Calculated properties

[HSE06] Ge1 Si1 Sn1 [No. 12], -2.4% (100) biaxial strain: mean atomic volume = 24.5 A^3/atom
[PBEsol+DMFT] Ga1 Rh7 [No. 225]: largest long-lived d-shell local moment in the paramagnetic state = 0.114 μB, largest unscreened (instantaneous) d-shell local moment = 1.347 μB, quasiparticle mass enhancement factor m*/m_b = 1.208
[r²SCAN] ordered Mg0.25Cd1.75C [No. 215]: DOS near E_F (about ±0.4 eV) = 0.084 states/eV per atom, ω_max(Γ) of the simulation cell = 411.3 1/cm
[PET-OMat-S (machine-learned potential)] Ag5 Ba2 La1 S1 Se5 [No. 8], -0.5% (010) biaxial strain: mean atomic volume = 26.5 A^3/atom
[PBEsol] ordered Na0.5Li0.5CdI3 [No. 8]: bulk elastic modulus = 14 GPa
[vdW-DF2] LaAgOSe [P4/nmm] (remark: without LO-TO splitting): highest phonon wavenumber at q = 0 (without LO–TO splitting) = 405 1/cm
[MACE-MPA-0 (machine-learned potential)] Rb2Ag2ThO4 [C2/m]: bulk elastic modulus = 47 GPa
[SevenNet-0 (machine-learned potential)] Al2 Nb1 Rh3 [No. 123]: bulk elastic modulus = 227 GPa
[r²SCAN] L12 TiPd3, +3% [111] uniaxial strain, lateral dimensions fixed (remark: without LO-TO splitting): highest phonon wavenumber at q = 0 (without LO–TO splitting) = 214 1/cm
[PET-OMAD-S (machine-learned potential)] Al6 Co3 Ni1 Ti2 [No. 107], at p = 3 GPa: mean atomic volume = 12.6 A^3/atom
[LDA] CsRbIn2I4 [C2]: mean atomic volume = 43.5 A^3/atom
[HSE06] stannite copper cadmium tin sulfide [No. 121], at p = 1.5 GPa: calculated E_g^dir = 1.224 eV [measured: Cu2CdSnS4 (tetragonal, I-42m) at ambient pressure: band gap = 1.39 eV]
[PBEsol] LaAu4Pd [F-43m]: bulk elastic modulus = 137 GPa
[optB86b-vdW] As2 Ca1 O8 Pt1 [No. 12], +2% (001) biaxial strain: mean atomic volume = 13.2 A^3/atom
[vdW-DF2] Li1 Sc1 Se4 Zn2 [No. 121]: E_f = -1.15 eV per atom
[BEEF-vdW] Ga1 La1 Pd1 [No. 187]: mean atomic volume = 23.5 A^3/atom
[PBEsol] Ti2MoGa2 [C2/m]: calculated energy band gap = 0.00 eV
[LDA] Al1 Ca1 F6 [No. 225], -0.75% strain applied along the [111] axis: DOS near E_F (about ±0.2 eV) = 1.272 states/eV per atom, ΔE vs. the undeformed cell = 0.075 meV per atom, uniaxial stress (tension positive) = -0.100 GPa
[HSE06] PtNiCuAl3 [Amm2]: DOS near E_F (about ±0.2 eV) = 0.218 states/eV per atom
[vdW-DF2] Ba2 O7 Ta2 [No. 74], [001], [010] shear strain component = +1.2%: calculated energy band gap = 2.87 eV
[MS2] B4 Mo3 [No. 71]: DOS near E_F (about ±0.2 eV) = 0.427 states/eV per atom
[r²SCAN] Si2Se3O [C2]: hole effective mass (harmonic mean over directions) = 1.071 m_0, ω_max(Γ) of the simulation cell = 944.6 1/cm
[PBEsol] Pb2CdSe3 [P-3m1]: mass per unit volume = 8.041 g/cm^3, mean distance to the closest neighbouring atom = 2.939 Å, lattice parameter a = 4.211 Å, c-axis length = 10.27 Å, mean distance between the cadmium site and the 6 closest atoms = 2.852 Å
[PET-MAD-S 1.6 (machine-learned potential)] Ti3MgN2 [P63/mmc]: mean atomic volume = 12.8 A^3/atom